Relaxed structures from a DFT study of these cases:
- N on Si's site with added H near the interface of Si3N4 on Si(001)
- N on Si's site near the interface of Si3N4 on Si(001)

They can include metastable forms and reference structures, such as a clean host or a free molecule. Learned potentials proposed many of the starting structures, and made any amorphous part.

A periodic cell (H18N73Si162, charge +1), relaxed in r2SCAN:
253
Lattice="11.5491 0 0 0 11.5491 0 0.5542 0.4135 28.1478" pbc="T T T"
N 6.871 3.529 0.026
Si 6.567 8.946 0.035
N 11.412 5.025 0.094
N 6.561 10.634 0.118
H 0.111 5.993 0.258
N 4.047 3.935 0.461
N 4.165 0.219 0.572
Si 9.722 0.452 0.793
Si 9.928 4.56 0.973
Si 9.723 8.465 0.964
Si 2.49 3.455 1.14
Si 5.651 3.799 1.21
Si 2.556 11.515 1.235
Si 2.831 7.72 1.334
Si 5.656 11.411 1.409
Si 5.228 7.832 1.552
Si 9.978 2.367 2.212
Si 2.141 5.66 2.35
Si 9.781 6.388 2.378
Si 5.903 5.806 2.516
Si 9.645 10.198 2.487
Si 6.006 1.916 2.575
Si 2.178 9.631 2.583
Si 2.28 1.802 2.704
Si 5.737 9.675 2.936
Si 8.053 2.159 3.726
Si 0.197 6.052 3.704
Si 0.213 2.146 3.785
Si 7.895 6.05 3.787
Si 0.111 9.875 3.774
Si 3.983 5.769 3.895
Si 7.847 9.841 3.968
Si 4.161 1.928 4.053
Si 3.858 9.731 4.225
Si 0.203 4.105 5.113
Si 7.955 4.075 5.126
Si 0.186 0.221 5.193
Si 7.918 0.269 5.233
Si 0.186 7.917 5.157
Si 4.067 3.923 5.304
Si 3.972 7.696 5.329
Si 7.886 7.882 5.274
Si 4.025 0.121 5.495
Si 9.857 4.056 6.53
Si 9.838 0.18 6.609
Si 2.083 4.028 6.567
Si 6.042 4.028 6.563
Si 2.04 7.844 6.625
Si 5.952 7.836 6.618
Si 9.849 7.851 6.601
Si 2.032 0.203 6.691
Si 6.034 0.184 6.686
Si 9.86 2.147 7.93
Si 6.001 2.145 7.981
Si 2.064 2.152 7.991
Si 2.076 5.925 7.967
Si 5.987 5.92 7.972
Si 9.861 5.919 7.986
Si 2.092 9.771 7.979
Si 5.995 9.761 7.985
Si 9.866 9.787 7.984
Si 7.942 2.143 9.305
Si 4.034 2.153 9.297
Si 7.904 5.944 9.329
Si 4.023 5.955 9.295
Si 7.92 9.719 9.334
Si 4.035 9.778 9.312
Si 11.73 2.15 9.383
Si 0.223 5.902 9.397
Si 0.228 9.779 9.406
Si 4.032 0.192 10.601
Si 7.99 0.176 10.576
Si 0.287 0.221 10.716
Si 7.946 4.035 10.724
Si 4.006 4.062 10.686
Si 4.023 7.85 10.699
Si 0.266 4.014 10.829
Si 7.891 7.816 10.754
Si 11.749 7.823 10.754
Si 6 11.692 11.852
Si 5.921 4.136 12.022
Si 9.863 11.666 11.978
Si 2.233 0.29 12.117
Si 9.849 4.076 12.116
Si 2.13 7.848 12.119
Si 5.923 7.834 12.097
Si 9.818 7.783 12.112
Si 2.226 4.017 12.242
Si 6.232 2.102 13.035
Si 9.918 2.056 13.256
Si 2.09 9.859 13.341
Si 5.982 9.863 13.299
Si 9.818 9.753 13.358
Si 5.895 5.932 13.563
Si 9.816 5.93 13.607
Si 2.133 5.959 13.588
Si 2.426 2.128 13.72
Si 7.946 2.021 14.542
Si 11.814 2.02 14.628
Si 4.041 10.118 14.581
Si 7.88 9.736 14.671
Si 11.718 9.786 14.721
Si 7.816 5.863 14.923
Si 11.769 5.931 14.999
N 3.644 2.151 15.115
Si 4.003 5.882 15.05
Si 4.092 8.234 15.943
Si 7.844 11.71 15.914
Si 3.892 0.562 16.011
Si 11.606 11.723 16.039
Si 7.85 3.76 16.067
Si 11.688 3.798 16.105
Si 7.759 7.882 16.155
Si 11.831 7.987 16.249
Si 3.869 3.509 16.395
H 9.604 9.798 17.119
Si 9.653 0.687 17.3
Si 9.77 3.158 17.278
Si 9.732 8.312 17.31
Si 5.959 11.781 17.294
Si 5.856 8.55 17.425
Si 2.348 8.684 17.39
Si 1.955 11.799 17.401
Si 6.142 3.174 17.601
Si 1.761 3.284 17.738
N 5.919 10.195 18.057
N 2.121 10.257 18.243
N 6.273 1.541 18.433
N 1.571 1.629 18.49
N 2.757 7.428 18.526
N 5.624 7.438 18.737
N 9.784 4 18.858
N 6.616 4.309 18.895
N 1.32 4.52 18.928
H 11.571 7.182 18.891
H 6.522 10.198 18.887
H 6.431 6.863 18.955
N 4 5.089 19.391
Si 4.165 6.828 19.388
N 11.125 9.899 19.424
Si 9.91 11.158 19.416
Si 1.344 7.331 19.528
Si 8.197 4.065 19.646
Si 9.814 8.72 19.613
Si 11.312 4.246 19.751
Si 1.242 10.153 19.782
Si 0.752 1.361 20.066
N 8.738 10.076 20.121
Si 6.407 1.676 20.199
Si 5.346 4.283 20.151
Si 2.46 4.888 20.247
N 10.643 0.863 20.256
H 10.023 1.636 20.475
N 1.633 8.732 20.531
N 7.808 2.622 20.594
N 5.086 2.686 20.668
N 0.487 2.927 20.652
N 1.738 6.329 20.803
N 1.581 11.532 20.806
H 3.998 10.254 20.863
N 9.285 7.758 20.972
N 8.375 5.05 21.059
H 6.103 8.633 21.066
N 4.152 7.157 21.165
N 10.938 5.07 21.257
N 5.989 0.553 21.488
Si 2.577 7.721 21.517
N 5.768 5.082 21.627
H 6.517 5.761 21.574
Si 8.339 9.212 21.596
Si 9.582 6.149 21.666
N 6.613 9.213 21.731
N 3.085 4.367 21.792
N 3.984 10.391 21.875
Si 11.24 3.493 22.041
Si 8.287 3.59 21.976
Si 4.879 1.788 22.139
Si 4.283 5.69 22.197
Si 2.649 11.468 22.227
Si 5.695 10.568 22.287
N 3.165 1.57 22.353
N 9.773 2.778 22.362
H 11.595 8.775 22.494
Si 2.5 3.103 22.824
H 11.029 11.559 22.796
N 11.307 7.968 23.038
N 2.412 8.074 23.104
N 0.815 3.04 23.208
N 8.964 9.536 23.222
N 9.283 6.414 23.401
N 7.984 3.81 23.69
N 8.222 0.94 23.845
N 5.44 2.027 23.799
Si 9.818 8.08 23.82
N 2.098 10.833 23.802
N 10.894 11.517 23.806
Si 9.098 2.414 23.888
N 4.221 5.936 23.901
Si 1.105 7.424 23.922
N 6.051 10.82 23.995
N 1.358 5.781 24.081
H 4.442 7.919 24.23
Si 9.229 11.077 24.169
Si 2.671 9.241 24.309
Si 6.588 0.878 24.433
N 3.081 3.522 24.361
H 0.596 5.269 24.518
Si 8.387 5.326 24.465
Si 2.826 5.196 24.735
N 4.305 8.818 24.683
Si 11.983 2.738 24.833
Si 0.801 11.534 24.77
N 7.041 6.301 24.875
Si 5.495 5.635 25.008
N 10.273 2.513 25.055
Si 4.467 2.789 25.056
N 1.408 8.425 25.318
Si 5.559 9.766 25.281
N 1.293 1.481 25.529
N 10.1 8.39 25.546
N 5.241 4.132 25.78
N 8.814 10.833 25.848
N 11.945 4.076 25.901
N 9.113 4.888 25.998
N 11.895 10.706 26.143
N 6.581 1.004 26.18
Si 10.301 3.722 26.237
N 3.928 1.726 26.307
N 6.986 8.836 26.28
Si 11.668 9.027 26.255
Si 8.825 9.22 26.347
Si 6.768 7.071 26.435
N 2.816 5.328 26.477
N 4.752 10.574 26.518
N 5.192 6.513 26.561
Si 2.31 1.711 26.934
Si 5.042 0.629 26.994
H 4.036 10.035 26.987
Si 8.007 11.934 27.023
Si 4.446 5.055 27.061
Si 1.419 4.569 27.154
H 10.238 3.254 27.62
Si 8.588 5.085 27.67
N 7.788 6.58 27.684
Si 12.006 11.066 27.821
N 9.041 1.318 27.9
N 2.063 3.176 27.937
N 11.611 9.238 28.025
N 2.044 11.877 27.994
H 7.764 2.974 28.118
H 8.384 7.31 28.065
H 3.001 8.317 28.053
N 8.85 8.998 28.06

A periodic cell (H18N73Si162, net moment 1 μB), relaxed in r2SCAN:
253
Lattice="11.5491 0 0 0 11.5491 0 0.5542 0.4135 28.1478" pbc="T T T"
N 6.875 3.529 0.022
Si 6.571 8.947 0.037
N 11.412 5.027 0.089
N 6.563 10.635 0.113
H 0.124 5.989 0.271
N 4.052 3.934 0.458
N 4.171 0.223 0.568
Si 9.725 0.452 0.795
Si 9.931 4.561 0.974
Si 9.727 8.465 0.966
Si 2.495 3.457 1.14
Si 5.656 3.799 1.21
Si 2.562 11.517 1.233
Si 2.84 7.722 1.333
Si 5.662 11.414 1.408
Si 5.235 7.832 1.553
Si 9.983 2.367 2.213
Si 2.149 5.66 2.346
Si 9.788 6.388 2.379
Si 5.911 5.806 2.517
Si 9.652 10.199 2.486
Si 6.012 1.917 2.575
Si 2.189 9.636 2.579
Si 2.287 1.803 2.703
Si 5.745 9.679 2.935
Si 8.058 2.16 3.729
Si 0.209 6.052 3.702
Si 0.221 2.147 3.786
Si 7.901 6.05 3.789
Si 0.124 9.879 3.77
Si 3.99 5.769 3.895
Si 7.855 9.842 3.969
Si 4.167 1.928 4.055
Si 3.867 9.732 4.225
Si 0.213 4.106 5.114
Si 7.963 4.075 5.131
Si 0.205 7.92 5.145
Si 0.195 0.223 5.195
Si 7.926 0.269 5.237
Si 4.076 3.923 5.307
Si 3.981 7.698 5.329
Si 7.897 7.883 5.274
Si 4.034 0.121 5.497
Si 9.868 4.056 6.531
Si 9.849 0.18 6.611
Si 2.093 4.027 6.571
Si 6.049 4.028 6.569
Si 2.052 7.843 6.627
Si 5.96 7.835 6.617
Si 9.874 7.852 6.584
Si 2.042 0.203 6.694
Si 6.042 0.186 6.691
Si 9.865 2.149 7.934
Si 6.012 2.144 7.99
Si 2.076 2.151 7.999
Si 2.09 5.925 7.972
Si 6.001 5.924 7.975
Si 9.878 5.932 7.972
Si 2.103 9.769 7.984
Si 6.006 9.759 7.986
Si 9.88 9.777 7.971
Si 7.954 2.146 9.315
Si 4.044 2.151 9.31
Si 4.037 5.947 9.304
Si 7.931 5.946 9.317
Si 7.942 9.72 9.321
Si 4.047 9.782 9.318
Si 0.19 2.15 9.384
Si 0.232 5.899 9.397
Si 0.237 9.781 9.405
Si 4.059 0.188 10.62
Si 7.985 0.161 10.567
Si 0.288 0.222 10.721
Si 4.035 4.06 10.705
Si 7.944 4.06 10.712
Si 4.035 7.848 10.7
Si 7.898 7.818 10.742
Si 0.269 4.015 10.833
Si 11.754 7.824 10.754
Si 6.039 11.722 11.857
Si 5.967 4.084 12.024
Si 9.861 11.673 11.973
Si 2.241 0.296 12.118
Si 9.848 4.069 12.108
Si 2.136 7.849 12.119
Si 5.934 7.829 12.099
Si 9.818 7.784 12.111
Si 2.236 4.009 12.241
Si 6.052 2.077 13.166
Si 9.88 2.056 13.271
Si 2.091 9.862 13.341
Si 5.982 9.875 13.276
Si 9.812 9.759 13.353
Si 5.896 5.905 13.54
Si 9.81 5.923 13.601
Si 2.134 5.955 13.585
Si 2.408 2.129 13.736
Si 7.908 2.017 14.514
Si 11.792 2.019 14.619
Si 4.047 10.129 14.575
Si 7.87 9.742 14.668
Si 11.713 9.787 14.717
Si 7.807 5.854 14.919
Si 4.008 5.88 15.041
Si 11.764 5.928 14.992
N 3.558 2.154 15.177
Si 4.089 8.241 15.935
Si 7.836 11.724 15.908
Si 3.875 0.563 16.021
Si 11.6 11.724 16.035
Si 7.843 3.742 16.058
Si 11.679 3.793 16.102
Si 7.751 7.88 16.145
Si 11.826 7.983 16.244
Si 3.843 3.514 16.409
H 9.603 9.796 17.126
Si 9.645 0.683 17.296
Si 9.76 3.155 17.274
Si 9.724 8.308 17.302
Si 5.953 11.779 17.29
Si 5.852 8.551 17.42
Si 2.342 8.683 17.385
Si 1.947 11.795 17.4
Si 6.133 3.175 17.594
Si 1.751 3.287 17.738
N 5.912 10.193 18.062
N 2.111 10.253 18.247
N 6.268 1.54 18.434
N 1.561 1.629 18.492
N 2.752 7.431 18.531
N 5.623 7.435 18.735
N 9.779 4 18.861
N 6.61 4.31 18.897
N 1.311 4.523 18.934
H 6.417 6.828 18.912
H 11.565 7.187 18.898
H 6.543 10.197 18.87
N 3.996 5.092 19.397
Si 4.162 6.83 19.385
N 11.12 9.898 19.432
Si 9.906 11.159 19.41
Si 1.341 7.334 19.53
Si 8.192 4.065 19.643
Si 9.81 8.718 19.605
Si 11.305 4.246 19.75
Si 1.237 10.152 19.781
Si 0.745 1.36 20.063
Si 5.342 4.284 20.148
N 8.732 10.074 20.117
Si 6.403 1.677 20.193
Si 2.454 4.892 20.246
N 10.637 0.857 20.267
H 10.017 1.634 20.469
N 1.629 8.734 20.538
N 7.802 2.622 20.596
N 5.082 2.687 20.67
N 0.48 2.925 20.652
N 1.734 6.332 20.806
N 1.577 11.532 20.807
H 3.996 10.25 20.863
N 9.284 7.759 20.973
H 6.109 8.646 21.05
N 8.37 5.051 21.06
N 4.15 7.159 21.166
N 10.934 5.071 21.259
N 5.987 0.554 21.488
Si 2.575 7.722 21.517
N 5.765 5.081 21.628
H 6.512 5.761 21.57
Si 8.339 9.213 21.591
Si 9.578 6.149 21.663
N 6.612 9.212 21.732
N 3.08 4.369 21.793
N 3.982 10.392 21.875
Si 11.237 3.494 22.039
Si 8.283 3.591 21.974
Si 4.877 1.789 22.137
Si 4.28 5.692 22.193
Si 2.646 11.469 22.222
Si 5.695 10.569 22.283
N 3.164 1.57 22.355
N 9.77 2.78 22.363
H 11.596 8.764 22.478
Si 2.498 3.103 22.822
H 11.029 11.562 22.793
N 11.309 7.97 23.039
N 2.414 8.074 23.105
N 0.813 3.042 23.208
N 8.963 9.537 23.22
N 9.283 6.416 23.4
N 7.982 3.811 23.691
N 8.222 0.941 23.844
N 5.44 2.028 23.798
Si 9.818 8.082 23.817
N 2.099 10.833 23.801
N 10.895 11.519 23.803
Si 9.097 2.416 23.887
N 4.221 5.938 23.899
Si 1.106 7.426 23.923
N 6.051 10.82 23.992
N 1.357 5.783 24.084
H 4.443 7.921 24.228
Si 9.23 11.078 24.166
Si 2.672 9.242 24.309
Si 6.588 0.879 24.431
N 3.081 3.523 24.36
H 0.596 5.271 24.52
Si 8.388 5.327 24.464
Si 2.827 5.197 24.735
N 4.306 8.818 24.684
Si 11.982 2.739 24.833
Si 0.801 11.534 24.768
N 7.041 6.302 24.874
Si 5.495 5.636 25.005
N 10.273 2.514 25.055
Si 4.467 2.79 25.053
N 1.41 8.427 25.318
Si 5.561 9.767 25.279
N 1.294 1.482 25.527
N 10.101 8.392 25.543
N 5.242 4.133 25.777
N 8.814 10.833 25.844
N 11.947 4.075 25.902
N 9.115 4.89 25.996
N 11.894 10.708 26.142
N 6.584 1.006 26.177
Si 10.302 3.723 26.237
N 3.93 1.726 26.304
N 6.988 8.837 26.277
Si 11.669 9.029 26.255
Si 8.826 9.221 26.346
Si 6.77 7.072 26.434
N 2.819 5.328 26.476
N 4.755 10.577 26.515
N 5.194 6.514 26.558
Si 2.313 1.712 26.933
Si 5.045 0.632 26.992
H 4.043 10.036 26.989
Si 8.011 11.934 27.021
Si 4.449 5.055 27.06
Si 1.422 4.569 27.154
H 10.236 3.253 27.618
Si 8.593 5.086 27.67
N 7.792 6.581 27.68
Si 12.009 11.068 27.821
N 9.046 1.317 27.896
N 2.068 3.177 27.934
H 3.013 8.319 28.05
N 11.614 9.239 28.023
N 2.049 11.877 27.991
H 7.77 2.975 28.117
H 8.385 7.312 28.064
N 8.854 8.998 28.058

A periodic cell (H18N73Si162, net moment 1 μB), relaxed in r2SCAN:
253
Lattice="11.5491 0 0 0 11.5491 0 0.5542 0.4135 28.1478" pbc="T T T"
N 6.863 3.527 0.027
Si 6.572 8.944 0.05
N 11.404 5.025 0.085
N 6.56 10.633 0.12
H 0.117 5.984 0.283
N 4.043 3.936 0.46
N 4.161 0.213 0.568
Si 9.719 0.451 0.806
Si 9.928 4.548 0.981
Si 9.73 8.461 0.97
Si 2.484 3.462 1.148
Si 5.645 3.795 1.218
Si 2.552 11.516 1.24
Si 2.82 7.72 1.342
Si 5.65 11.408 1.415
Si 5.219 7.825 1.554
Si 9.969 2.358 2.229
Si 2.129 5.658 2.36
Si 9.774 6.377 2.381
Si 5.89 5.799 2.523
Si 9.638 10.191 2.493
Si 5.993 1.911 2.585
Si 2.165 9.632 2.59
Si 2.269 1.802 2.709
Si 5.724 9.67 2.94
Si 8.036 2.148 3.74
Si 0.182 6.038 3.719
Si 0.201 2.131 3.803
Si 7.881 6.035 3.788
Si 0.097 9.863 3.793
Si 3.97 5.758 3.905
Si 7.834 9.829 3.972
Si 4.145 1.916 4.066
Si 3.845 9.718 4.234
Si 0.178 4.09 5.132
Si 7.931 4.062 5.138
Si 0.16 0.207 5.218
Si 7.895 0.254 5.247
Si 0.156 7.899 5.174
Si 4.046 3.911 5.318
Si 3.948 7.683 5.342
Si 7.861 7.864 5.27
Si 4.003 0.107 5.509
Si 9.825 4.037 6.549
Si 9.805 0.163 6.634
Si 2.061 4.009 6.583
Si 6.018 4.01 6.581
Si 2.014 7.818 6.639
Si 5.935 7.812 6.624
Si 9.805 7.821 6.611
Si 2.011 0.181 6.71
Si 6.01 0.166 6.705
Si 2.036 2.133 8.01
Si 5.971 2.127 8.004
Si 9.805 2.136 7.959
Si 2.047 5.901 7.99
Si 5.966 5.903 7.989
Si 9.805 5.896 8.012
Si 2.057 9.742 7.995
Si 5.972 9.732 7.994
Si 9.799 9.75 7.99
Si 4.003 2.129 9.322
Si 4.004 5.925 9.309
Si 4.014 9.738 9.314
Si 7.894 2.13 9.357
Si 11.689 2.133 9.386
Si 7.859 5.885 9.385
Si 11.726 5.871 9.406
Si 7.873 9.719 9.379
Si 11.714 9.726 9.387
Si 7.873 0.173 10.646
Si 4.01 11.691 10.598
Si 11.716 0.166 10.664
Si 3.992 4.047 10.714
Si 4.006 7.814 10.715
Si 7.821 3.997 10.825
Si 11.752 3.996 10.847
Si 7.859 7.785 10.768
Si 11.721 7.786 10.771
Si 2.115 0.195 11.98
Si 5.919 0.21 11.951
Si 9.791 11.677 11.996
Si 9.787 4.038 12.138
Si 2.113 7.786 12.14
Si 5.903 7.778 12.123
Si 9.788 7.764 12.13
Si 2.185 3.98 12.222
Si 5.819 3.971 12.183
Si 9.795 2.045 13.327
Si 2.072 9.827 13.315
Si 5.959 9.836 13.264
Si 9.789 9.751 13.359
Si 2.435 1.982 13.502
Si 5.565 1.988 13.481
Si 2.157 5.901 13.641
Si 5.839 5.877 13.612
Si 9.788 5.905 13.621
N 4.006 1.771 14.441
Si 7.714 2.012 14.51
Si 0.298 2.006 14.577
Si 4.036 10.077 14.552
Si 7.848 9.747 14.666
Si 11.708 9.787 14.705
Si 7.788 5.849 14.941
Si 11.761 5.921 14.998
Si 4.005 5.973 15.193
Si 3.995 0.56 15.827
Si 4.096 8.27 15.933
Si 7.852 11.732 15.912
Si 11.632 11.736 16.014
Si 7.828 3.731 16.062
Si 11.735 3.775 16.077
Si 7.751 7.89 16.15
Si 11.829 7.992 16.239
H 9.601 9.808 17.133
Si 2.011 0.323 17.317
Si 5.972 0.265 17.266
Si 9.678 0.69 17.27
Si 9.788 3.149 17.255
Si 9.729 8.319 17.3
Si 3.981 4.333 17.39
Si 5.862 8.605 17.409
Si 2.356 8.731 17.355
Si 6.166 3.244 17.661
Si 1.779 3.334 17.75
N 5.913 10.237 18.072
N 2.167 10.321 18.197
N 6.27 1.576 18.438
N 1.626 1.671 18.471
N 2.771 7.457 18.508
N 5.637 7.48 18.732
N 9.806 4.007 18.855
N 1.291 4.575 18.936
H 6.447 6.909 18.949
H 11.572 7.219 18.884
H 6.581 10.243 18.85
N 6.684 4.367 18.953
N 4.015 5.087 19.274
Si 4.177 6.9 19.369
N 11.164 9.912 19.401
Si 9.947 11.172 19.378
Si 1.352 7.376 19.5
Si 9.85 8.729 19.603
Si 8.248 4.08 19.668
Si 1.283 10.197 19.73
Si 11.307 4.263 19.754
Si 0.793 1.386 20.033
N 8.786 10.091 20.123
N 10.686 0.882 20.219
Si 6.433 1.688 20.191
Si 5.412 4.301 20.169
Si 2.41 4.925 20.251
H 10.059 1.659 20.399
N 1.671 8.777 20.495
N 7.839 2.625 20.602
N 0.52 2.946 20.645
N 5.122 2.718 20.685
N 1.73 6.377 20.792
H 4.033 10.298 20.842
N 1.618 11.561 20.781
N 9.315 7.769 20.977
H 6.174 8.732 20.961
N 8.404 5.054 21.091
N 4.14 7.15 21.136
N 10.957 5.076 21.27
N 6.007 0.57 21.486
Si 2.577 7.762 21.498
N 5.768 5.141 21.616
H 6.521 5.817 21.562
Si 8.378 9.231 21.59
Si 9.606 6.162 21.683
N 6.646 9.233 21.713
N 3.104 4.4 21.756
N 4.007 10.405 21.859
Si 11.262 3.493 22.037
Si 8.321 3.585 21.986
Si 4.908 1.8 22.143
Si 4.282 5.721 22.198
Si 2.669 11.485 22.207
N 3.192 1.589 22.337
Si 5.72 10.58 22.279
N 9.803 2.77 22.371
H 11.599 8.793 22.498
Si 2.523 3.117 22.803
H 11.037 11.572 22.794
N 11.321 7.98 23.037
N 2.428 8.095 23.088
N 0.843 3.053 23.201
N 8.98 9.541 23.228
N 9.306 6.421 23.418
N 8.008 3.807 23.696
N 5.459 2.032 23.803
Si 9.833 8.087 23.829
N 2.117 10.85 23.787
N 10.909 11.523 23.805
N 8.239 0.943 23.852
Si 9.122 2.412 23.895
N 4.233 5.954 23.898
Si 1.124 7.44 23.914
N 6.07 10.823 23.989
N 1.379 5.796 24.067
H 4.454 7.926 24.221
Si 9.245 11.079 24.177
N 3.11 3.54 24.335
Si 2.688 9.26 24.301
Si 6.605 0.88 24.439
H 0.614 5.285 24.501
Si 8.405 5.324 24.474
Si 2.839 5.206 24.735
N 4.32 8.827 24.67
Si 12.005 2.751 24.827
Si 0.819 11.545 24.765
N 7.055 6.299 24.876
Si 5.507 5.643 25.01
N 10.299 2.515 25.058
Si 4.48 2.795 25.054
N 1.425 8.441 25.307
Si 5.575 9.77 25.277
N 1.314 1.493 25.52
N 10.115 8.399 25.55
N 5.247 4.14 25.777
N 11.963 4.094 25.886
N 8.824 10.835 25.853
N 9.122 4.877 26.007
N 11.912 10.717 26.139
N 6.589 1.004 26.182
Si 10.323 3.723 26.242
N 3.938 1.735 26.304
N 6.996 8.838 26.274
Si 11.683 9.039 26.255
Si 6.78 7.075 26.438
Si 8.834 9.223 26.354
N 2.825 5.334 26.473
N 4.754 10.581 26.503
N 5.202 6.519 26.557
Si 2.319 1.718 26.937
Si 5.045 0.632 26.995
H 4.056 10.032 26.987
Si 8.012 11.934 27.032
Si 4.453 5.06 27.065
Si 1.426 4.577 27.154
H 10.288 3.245 27.622
Si 8.591 5.075 27.68
N 7.801 6.578 27.68
Si 12.008 11.077 27.822
N 9.045 1.323 27.9
N 2.067 3.183 27.931
N 11.613 9.247 28.02
N 2.048 11.884 27.99
H 7.759 2.973 28.126
H 8.391 7.306 28.073
H 2.993 8.313 28.057
N 8.854 8.996 28.063
